DFT results

According to HSE06, K3ClBr2 (space group P-3m1) has a theoretical electronic band gap of 5.71 eV. According to PBEsol, ThTeF<sub>2</sub> (space group Pmmn) (-0.8% uniaxial strain along [001]) has a mean atomic volume of 18.9 A^3/atom. According to PBEsol, RbBa<sub>2</sub>TaO<sub>5</sub> (space group Immm) (+0.8% biaxial strain in the (010) plane) has a mean atomic volume of 17.6 A^3/atom. According to r²SCAN+D3(BJ)-ATM, Ga<sub>2</sub>Se<sub>2</sub>S (space group Cm) (-4.5% biaxial strain in the (100) plane) has a mean atomic volume of 21.5 A^3/atom.